Task: estimate the r²SCAN-D4//ωB97X-D3(BJ) result for the gas-phase ligand exchange Nb((CH3)3CN)(N(CH3)2)3 + SiH2I2 → Nb((CH3)3CN)(N(CH3)2)2I + SiH2IN(CH3)2 (remark: not checked against measurements).
Answer: H(products) − H(reactants) at 298 K -94.0 kJ/mol

Task: estimate the PW6B95-D3(BJ)//ωB97X-D3(BJ) result for the gas-phase silylation MoHCp(CO)3 + Si2H6 → Mo(SiH3)Cp(CO)3 + SiH4 (remark: not checked against measurements).
Answer: H(products) − H(reactants) at 298 K -45.1 kJ/mol